DFT results

| compound | symmetry | measured | functional | result |
|---|---|---|---|---|
| Os4GeSn3 | R3 | - | MACE-MPA-0 (machine-learned potential) | polycrystalline shear modulus in the Voigt-Reuss-Hill approximation 75.73 GPa; E_VRH 198.7 GPa; c11 288.1 GPa; c12 138.2 GPa; c13 106.9 GPa; c33 301.3 GPa |
| ScBaO2F | P4/mmm, tetragonal | - | LDA | polycrystalline shear modulus in the Voigt-Reuss-Hill approximation 83.97 GPa; E_VRH 210.3 GPa; c11 281.4 GPa; c12 92.05 GPa; c13 62.49 GPa; c33 278.6 GPa |
| Ga2AlIn9N12 | P31m, trigonal | - | PET-OMat-S (machine-learned potential) | polycrystalline shear modulus in the Voigt-Reuss-Hill approximation 60.96 GPa; E_VRH 157.8 GPa; maximum zone-centre phonon frequency ω_max of the modelled cell 670.9 cm^-1; ΔE_mix vs. P3m1 In3AlN4 and P3m1 In3GaN4 -1.187 meV per atom |
| sinoite (disilicon dinitride oxide) | - | shear modulus 100 GPa (ceramic, 99.6% dense), Young's modulus 220 GPa (ceramic, hot-pressed), Poisson's ratio 0.2 (ceramic, hot-pressed) | r2SCAN | polycrystalline shear modulus in the Voigt-Reuss-Hill approximation 101.9 GPa; E_VRH 244.5 GPa; Voigt-Reuss-Hill Poisson ratio ν_VRH 0.200; longitudinal sound speed in the polycrystalline material 9.845 km s⁻¹; transverse wave speed cT in a polycrystalline solid 6.029 km s⁻¹; Debye temperature (elastic) 868.7 K |
| Cd3SrF8 | Pm-3m, cubic | - | PET-MAD-S 1.6 (machine-learned potential) | polycrystalline shear modulus in the Voigt-Reuss-Hill approximation 29.38 GPa; E_VRH 80.32 GPa; maximum zone-centre phonon frequency ω_max of the modelled cell 399.5 cm^-1; ΔE_mix vs. Fm-3m CdF2 and Fm-3m SrF2 16.98 meV per atom; Voigt-Reuss-Hill Poisson ratio ν_VRH 0.367; longitudinal sound speed in the polycrystalline material 4.898 km s⁻¹ |
| Ga2In4AsP2Sb3 | P1, triclinic | - | PET-MAD-S 1.6 (machine-learned potential) | polycrystalline shear modulus in the Voigt-Reuss-Hill approximation 28.24 GPa; E_VRH 71.94 GPa; maximum zone-centre phonon frequency ω_max of the modelled cell 319.7 cm^-1; ΔE_mix vs. C2 In4Ga2P3Sb3 and C2 In4Ga2As3Sb3 -0.715 meV per atom; Voigt-Reuss-Hill Poisson ratio ν_VRH 0.274; empirical Vickers hardness estimate 4.264 GPa |
| TiV2MoO10 | P4mm | - | CHGNet 0.3.0 (machine-learned potential) | polycrystalline shear modulus in the Voigt-Reuss-Hill approximation 23.51 GPa; E_VRH 60.72 GPa; c11 135.1 GPa; c12 44.63 GPa; c13 28.19 GPa; c33 42.51 GPa |
| Li4PH | I41/a, tetragonal | - | PET-MAD-S 1.6 (machine-learned potential) | polycrystalline shear modulus in the Voigt-Reuss-Hill approximation 22.34 GPa; E_VRH 52.95 GPa; c11 45.47 GPa; c12 18.46 GPa; c13 12.47 GPa; c33 78.74 GPa |
| Al3Ga3AsP5 | Cm | - | GFN1-xTB (tight binding) | polycrystalline shear modulus in the Voigt-Reuss-Hill approximation 36.09 GPa; E_VRH 91.25 GPa; maximum zone-centre phonon frequency ω_max of the modelled cell 395.0 cm^-1; ΔE_mix vs. Cm AlGaAs2 and Cm AlGaP2 -11.36 meV per atom |
| zinc-blende cadmium selenide | - | CdSe (F-43m): Young's modulus 53 GPa (film, on GaSb (211)B substrate, nanoindentation); CdSe (P63mc): shear modulus 15.3 GPa, Poisson's ratio 0.37 | bond-order (force field) | polycrystalline shear modulus in the Voigt-Reuss-Hill approximation 18.51 GPa; E_VRH 49.70 GPa; c11 70.54 GPa; c12 43.46 GPa; c44 22.83 GPa; Voigt-Reuss-Hill Poisson ratio ν_VRH 0.342 |
| AlInO3 | Cc, monoclinic | - | MACE-MPA-0 (machine-learned potential) | polycrystalline shear modulus in the Voigt-Reuss-Hill approximation 38.46 GPa; E_VRH 99.92 GPa; Voigt-Reuss-Hill Poisson ratio ν_VRH 0.299; longitudinal sound speed in the polycrystalline material 5.747 km s⁻¹; transverse wave speed cT in a polycrystalline solid 3.078 km s⁻¹; Debye temperature (elastic) 410.3 K |
| IrPt2PdSi4 | Pm | - | PET-OMat-S (machine-learned potential) | polycrystalline shear modulus in the Voigt-Reuss-Hill approximation 73.43 GPa; E_VRH 193.6 GPa |
| NbTaO3 | Cm, monoclinic | - | PET-MAD-S 1.6 (machine-learned potential) | polycrystalline shear modulus in the Voigt-Reuss-Hill approximation 103.7 GPa; E_VRH 263.2 GPa; Voigt-Reuss-Hill Poisson ratio ν_VRH 0.269; longitudinal sound speed in the polycrystalline material 5.935 km s⁻¹; transverse wave speed cT in a polycrystalline solid 3.338 km s⁻¹; Debye temperature (elastic) 490.1 K |
| Mn2NiAuSb2 | R3m | - | PET-OMat-S (machine-learned potential) | polycrystalline shear modulus in the Voigt-Reuss-Hill approximation 28.48 GPa; E_VRH 77.18 GPa; c11 124.7 GPa; c12 68.56 GPa; c13 67.66 GPa; c33 141.4 GPa |
| CrAlTi3N5 | Cm, monoclinic | - | PET-OMat-S (machine-learned potential) | polycrystalline shear modulus in the Voigt-Reuss-Hill approximation 148.1 GPa; E_VRH 369.0 GPa; maximum zone-centre phonon frequency ω_max of the modelled cell 662.5 cm^-1; ΔE_mix vs. C2/m Ti3Cr2N5 and C2/m Ti3Al2N5 -17.55 meV per atom; Voigt-Reuss-Hill Poisson ratio ν_VRH 0.246; longitudinal sound speed in the polycrystalline material 9.108 km s⁻¹ |
| Bi2SbAsSe3Te3 | Pm, monoclinic | - | PET-OMat-S+D3(BJ) (machine-learned potential) | polycrystalline shear modulus in the Voigt-Reuss-Hill approximation 19.72 GPa; E_VRH 50.55 GPa; maximum zone-centre phonon frequency ω_max of the modelled cell 201.0 cm^-1; ΔE_mix vs. Cm Bi2Sb2Se3Te3 and Cm Bi2As2Se3Te3 1.598 meV per atom |